When Re on Ga's site in β-Ga2O3 (C2/m) (on the Ga site with 6 O neighbours at a mean 2.00 Å, net spin 1 μB at charge +3 and 2 μB at charge +2) is calculated with DD-r2SCAN (remark: the carrier changes its orbital on the way; the host also self-traps holes; such barriers missed their lab check, and real ones can be far lower), the classical hole capture barrier at charge +2 from the configuration coordinate diagram is 0.07 eV and the hole capture barrier from Marcus theory (initial charge state +2) is 0.05 eV.